First-principles data

At the rev-vdW-DF2 level, ordered AuAlSe0.5S1.5 (space group P1) (remark: doubtful: it includes the strain energy of another functional's geometry) shows an AuAlS2–AuAlSe2 mixing energy (P2/c endmembers as reference) of 7.746 meV per atom.

At the r2SCAN level, NaCl-type cesium fluoride (ε_biax = +2.25% in the (001) plane, all other strains zero) shows a computed energy gap of 5.89 eV. In the lab, unstrained CsF (Fm-3m) shows a band gap of 10.0 eV.